Task: estimate the r2SCAN result for the WN/β-Ga2O3(001) interface.
Answer: energy per unit interface area 0.45 J m-2